Calculated properties

crystal  symmetry  system  functional  remark  result
FeCo2Pd intermetallic  P4mm, tetragonal  -  WC  -  density of states N(E) averaged over approximately EF ± 0.2 eV 0.813 states/eV per atom; avg. Fermi velocity vF 3.578 10⁵ m/s; spin polarization ratio near the Fermi energy -57.49 %; highest spin moment of any atom 2.757 Bohr magnetons
HfW5Ga2 intermetallic  P-4m2, tetragonal  -  PET-OMat-S (machine-learned potential)  -  softest optical mode frequency at q = 0 (negative if unstable) 82.48 cm^-1
barium titanium oxide (Ba3Ti2O7)  Fmm2, orthorhombic  2.5 GPa  MACE-MPA-0 (machine-learned potential)  -  V/N 14.5 Å3/atom
YAuSTe  R-3m, rhombohedral  -  HSE12  -  C13 46.73 GPa; C33 104.2 GPa; C44 22.69 GPa; Poisson's ratio (Voigt–Reuss–Hill average) 0.374; isotropic aggregate VP 3.544 km/s; polycrystalline shear wave velocity 1.589 km/s
ordered Sn0.25Ge1.75C  P3m1, trigonal  +0.5% axial strain in the [11-20] direction  r²SCAN  -  density of states N(E) averaged over approximately EF ± 0.4 eV 0.137 states/eV per atom; E(ε) − E(0) 0.188 meV/atom; stress along the uniaxial loading direction (positive for tension) 0.838 GPa
tungsten  Pm-3n, cubic  biaxially strained by +2.4% in the (110) plane  r²SCAN  without LO-TO splitting  highest Γ-point phonon frequency 238 cm^-1
Mn2FeC6As6  P-31m, trigonal  -  HSE06  -  enthalpy of formation 1.29 eV/atom
Ca2SF2  P-3m1  +1.5% shear strain between [0001] and [1-100]  r2SCAN+D4  -  E(ε) − E(0) 0.628 meV/atom; shearing stress 0.781 GPa
2H-tin disulfide  -  +1.6% (10-10) biaxial strain, out-of-plane dimension fixed  LDA  -  E(ε) − E(0) 2.859 meV/atom; mean in-plane stress σ∥ (positive = tensile) 1.415 GPa
niobium molybdenum silicide (NbMoSi4)  P4/mmm, tetragonal  -  PBEsol  -  softest optical mode frequency at q = 0 (negative if unstable) 185.9 cm^-1; ab-plane electron-phonon resistivity at 300 K 13.35 μΩ·cm; c-axis resistivity due to electron-phonon scattering at 300 K 40.78 μΩ·cm; electron-phonon coupling constant λ 0.197; electronic mean free path at T = 300 K 13.19 nm
cesium tantalate  Cmmm, orthorhombic  -  SevenNet-l3i5 (machine-learned potential)  without LO-TO splitting  highest Γ-point phonon frequency 651 cm^-1
Ti3Si4C7  R3m, rhombohedral  +2% (10-10) biaxial strain, out-of-plane dimension fixed  optB86b-vdW  -  calculated band gap 0.69 eV